HSE06 hybrid DFT run on FeAg2F6 in C2/m finished: calculated gap of one spin = 4.47 eV